DFT results

With r²SCAN, we obtain for La2OS2 in Ibam an O quadrupolar coupling constant CQ (absolute value) of 0.125 MHz, a highest nuclear quadrupole resonance frequency of oxygen of 0.037 MHz, an EFG tensor eigenvalue Vzz for S of 1.82 ×10²¹ V/m², a η of the EFG at S of 0.93, a S quadrupolar coupling constant CQ (absolute value) of 3.06 MHz and a highest nuclear quadrupole resonance frequency of sulfur of 1.73 MHz.